First-principles data

1. Ti2Zr3Mg in No. 123, (110) slab, 6.4-Å-thick slab: r2SCAN+SOC density of states within about 0.2 eV of the Fermi level 1.541 states/eV per atom
2. La5Mg4Ca in No. 123, (110) slab, 5.6-Å-thick slab: hybrid DFT (HSE06) density of states within about 0.2 eV of the Fermi level 0.901 states/eV per atom
3. dysprosium oxide fluoride in No. 166: DFT-PBEsol density of states within about 0.2 eV of the Fermi level 2.409 states/eV per atom, spin polarisation near the Fermi level -100 %, largest spin moment on one atom 4.841 μB
4. In5AgMg4 in No. 123: mTASK density of states within about 0.2 eV of the Fermi level 0.283 states/eV per atom
5. Sn2TaS6 in No. 12, freestanding sheet, 2-layer slab: DFT-PBEsol density of states within about 0.2 eV of the Fermi level 0.182 states/eV per atom
6. InCu2Mg in No. 225, (110) slab, 6.6-Å-thick slab: DFT (LDA) (remark: doubtful) density of states within about 0.2 eV of the Fermi level 0.402 states/eV per atom
7. Mg3Sr4 in No. 139: DFT (LDA) density of states within about 0.2 eV of the Fermi level 0.809 states/eV per atom, shear modulus (Hill average) 11.11 GPa, Young's modulus (Hill average) 28.05 GPa, elastic constant C11 29.07 GPa, elastic constant C12 13.61 GPa, elastic constant C13 16.24 GPa
8. NiCuO2 in No. 12, (100) slab, 7.2-Å-thick slab: DFT-PBEsol density of states within about 0.2 eV of the Fermi level 0.368 states/eV per atom, spin polarisation near the Fermi level 31.96 %, largest spin moment on one atom 1.164 μB
9. Nb2Ru3Al in P4/mmm, (110) surface, 8.7 Å film: DFT-PBEsol (remark: doubtful) density of states within about 0.2 eV of the Fermi level 0.532 states/eV per atom
10. Pd8Pt in No. 139, (001) slab, 7.8-Å-thick slab: DFT (r2SCAN) density of states within about 0.2 eV of the Fermi level 1.898 states/eV per atom
11. ordered In0.5Ga0.5As0.5Sb0.5 in No. 99, (110) slab, 16.1-Å-thick slab: DFT (LDA) density of states within about 0.2 eV of the Fermi level 0.340 states/eV per atom
12. Co2Fe2Ge, film, in (0001) orientation,, thickness: approx. 12 Å, indexing: ordered cell, substitution: Mn for outermost Fe: GAM density of states within about 0.2 eV of the Fermi level 0.743 states/eV per atom, spin polarisation near the Fermi level -35.72 %, largest spin moment on one atom 3.975 μB